Computed values

wurtzite GaN (P63mc), F on N's site, charge +2, C3v symmetry / RPBE at r2SCAN's lattice / mean distance from F to 4 Ga neighbours (for the defect's F, 72-site cell, one k-point) 2.208 Å